Simulation summary

tetragonal B1 C3 Ni8 in P422 | BEEF-vdW | calculated bandgap: 0.00 eV
rhombohedral S4 Se2 Sn3 in R3, 2D slab, 2 layers | r2SCAN+D3(BJ) | calculated bandgap: 1.41 eV
orthorhombic Ba1 O6 Ru2 in Pbam, (010)-oriented surface, 10.1 Å film | hybrid DFT (HSE06) | calculated bandgap: 0.00 eV
Li, (0001) film, about 15 Å thick | HSE12 | calculated bandgap: 0.00 eV
monoclinic Mo2 S5 Se1 Ti1 in Cm | HSE06+D3(BJ) | calculated bandgap: 0.40 eV
BaScAs in P4/nmm, (101) surface, 4.0 Å film | r2SCAN+SOC | calculated bandgap: 0.00 eV
Pd7InGe2 in I4/mmm, (100) surface, 6.0 Å film | hybrid DFT (HSE06) | calculated bandgap: 0.00 eV
hexagonal Cu3 Ga2 Mg1 in P63/mmc | hybrid DFT (HSE06) | calculated bandgap: 0.00 eV